{"compound": "P4/nmm WO3(001) on Fm-3m HgF2(100)", "method": "r2SCAN+rVV10 with HSE06 band edges", "valence band offset ΔEv (positive if lower in HgF2) [eV]": 0.798, "conduction band offset ΔEc (positive if lower in HgF2) [eV]": -0.0224}
{"compound": "InGaAs2(100) [P-4m2] [zincblende (110)]/InP(110) [F-43m] junction", "method": "r2SCAN+rVV10 with HSE06 band edges", "valence band offset ΔEv (positive if lower in InP) [eV]": 0.520, "conduction band offset ΔEc (positive if lower in InP) [eV]": -0.303}
{"compound": "NaBr(110) [Fm-3m]/ZnAl2O4(110) [Fd-3m] junction, coincidence cell 2", "method": "r2SCAN+rVV10 with HSE06 band edges", "valence band offset ΔEv (positive if lower in ZnAl2O4) [eV]": 0.0988, "conduction band offset ΔEc (positive if lower in ZnAl2O4) [eV]": -0.603}
{"compound": "Fm-3m RbF(100) on C2/c Ba2ZnO3(001)", "method": "r2SCAN+rVV10 with HSE06 band edges", "valence band offset ΔEv (positive if lower in Ba2ZnO3) [eV]": -4.19, "conduction band offset ΔEc (positive if lower in Ba2ZnO3) [eV]": -0.921}